Simulation summary

## Zn2GeS4 (space group I-42m)
PBEsol's harmonic phonons, and in part a learned potential's expansion of a structure that it relaxed and DFT didn't results
zero-point shift of the gap: -148 meV
shift of the gap at 300 K from the static crystal's: -287 meV
change of the gap with temperature near 300 K: -0.710 meV/K